Task: estimate the PBE result for Al substituting for Be (4-fold site) in CaBe2Ge2 in Cmme (1 in 12).
Answer: lattice parameter along the a axis 5.777 Å, lattice parameter b 5.751 Å, c-axis length 9.942 Å, average of the 4 shortest interatomic distances from the doping site 2.525 Å and ΔV_atom/V_atom 2.252 %